1. Cr1 Rh1 Ta2 (space group P4/mmm): r2SCAN meta-GGA volume-normalized absorption cross section of a small nanosphere in water (400–700 nm) 11 μm²/μm³, volume-normalized absorption cross section of a small nanosphere in water (700–1350 nm) 3.8 μm²/μm³
2. Hf1 Pt1 Zr1 (space group Fmmm): r2SCAN meta-GGA volume-normalized absorption cross section of a small nanosphere in water (400–700 nm) 16 μm²/μm³, volume-normalized absorption cross section of a small nanosphere in water (700–1350 nm) 4.6 μm²/μm³
3. Ga3 Pt1 Sn2 Y3 (space group P-62m): r2SCAN meta-GGA volume-normalized absorption cross section of a small nanosphere in water (400–700 nm) 12 μm²/μm³, volume-normalized absorption cross section of a small nanosphere in water (700–1350 nm) 4.4 μm²/μm³
4. Al1 Ni1 (space group R-3): r2SCAN meta-GGA volume-normalized absorption cross section of a small nanosphere in water (400–700 nm) 14 μm²/μm³, volume-normalized absorption cross section of a small nanosphere in water (700–1350 nm) 5.3 μm²/μm³